DFT results

* hydroxylated MgO(111) with 13.1 bridging OH groups per nm², band of the antisymmetric Hf-N stretch of N bonded to two C and Hf (mixed with the rock of CH3 bonded to N; one mode per cell) at the reacting site after the step O-H* + Hf(NMe2)4 → O-Hf(NMe2)3* + HNMe2, cell area 0.9 nm²: PBEsol (remark: not checked against measurements; the product may have lower forms) infrared band strength per cell for out-of-plane polarisation 0.0 km/mol
* (OH + H)/GaAs(110) at full coverage (one OH atop each surface Ga, one H atop each surface As), band of the symmetric Si-C stretch of CH3 bonded to Si (one mode per cell) at the reacting site after the step O-H* + SiMe3(NMe2) → O-SiMe3* + HNMe2, cell area 1.4 nm²: PBEsol (remark: not checked against measurements; the product may have lower forms) infrared band strength per cell for out-of-plane polarisation 0.0 km/mol
* a-SiO2 surface at a coverage of 4.1 OH/nm², band of the Si-O stretch of O bonded to Hf and Si (mixed with the antisymmetric Hf-O stretch of O bonded to Hf and Si; the lower in wavenumber of 2 such; one mode per cell) at the reacting site before the step (O)2HfCl2* + H2O → (O)2HfCl(OH)* + HCl (earlier: HfCl4 binds at O-H and loses Cl as HCl, then the grafted group loses Cl as HCl to another O-H), cell area 1.5 nm²: PBEsol (remark: not checked against measurements; one small patch, and a learned potential made the glass; rough, from few k-points) per-cell infrared absorption intensity summed over x and y in the surface plane 1200 km/mol
* adsorbate-free Si(001)-(2x1), band of the symmetric stretch of H bonded to Ge and Si (one mode per cell) at the reacting site after the step Ge2H6(g) → Ge2H5* + H* (at the two atoms of one dimer (bare Si and bare Ge)), cell area 2.4 nm²: rev-vdW-DF2 (remark: not checked against measurements; the product may have lower forms) infrared band strength per cell for out-of-plane polarisation 2.7 km/mol
* H–Ge(100)(2×1) with one Ge–H bond per dimer atom, band of the antisymmetric C-H stretch of CH3 bonded to N (2 modes per cell) at the reacting site after the step Ge-H* + SiMe3(NMe2) → Ge-NMe2* + SiHMe3, cell area 1.3 nm²: r2SCAN+rVV10 (remark: not checked against measurements; the product may have lower forms) infrared band strength per cell for out-of-plane polarisation 12 km/mol
* clean Rh(111), band of the bend of CH bonded to two C and Rh (mixed with the bend of CH bonded to two C and Ru; the 6th highest in wavenumber of 6 such; 4 modes per cell) at the reacting site after the step RuCp2 → Ru(C5H5)* + C5H5*, cell area 1.0 nm²: rev-vdW-DF2 (remark: not checked against measurements; the product may have lower forms) infrared band strength per cell for out-of-plane polarisation 32 km/mol
* hydroxylated α-Al2O3(0001), with 15.3 bridging OH per nm², band of the Al-O stretch of OH bonded to two Al and Hf (the higher in wavenumber of 2 such; one mode per cell) at the reacting site after the step O-H* + O-HfCl3* → (O)2HfCl2* + HCl (earlier: HfCl4 binds at O-H and loses Cl as HCl), 1.4 nm² cell: r2SCAN+rVV10 (remark: not checked against measurements; the product may have lower forms; less sure, as it couples to atoms that were held) infrared band strength per cell for out-of-plane polarisation 16 km/mol
* β-Si3N4(0001) surface terminated with 6.0 NH2 and 6.0 NH per nm², band of the antisymmetric N-H stretch of NH2 bonded to Hf (the higher in wavenumber of 2 such; one mode per cell) at the reacting site before the step N-HfCl(NH2)2* + NH3 → N-Hf(NH2)3* + HCl (earlier: HfCl4 binds at N-H and loses Cl as HCl, then NH3 replaces the grafted group's Cl with NH2, releasing HCl (twice)), cell area 1.5 nm²: r2SCAN+rVV10 (remark: not checked against measurements) infrared band strength per cell for out-of-plane polarisation 0.5 km/mol